{"formula": "Mo5 cluster on a (101)-oriented α-cristobalite SiO2 substrate with NH2 at an areal density of 4.9 nm⁻²", "xc": "r²SCAN+rVV10", "remark": "the surface is metastable, as it has a lower form; this method missed its lab check; reactions weren't searched for, so a lower one may exist", "energy of a surface-bond-breaking form relative to the ground-state intact form [eV]": -0.38}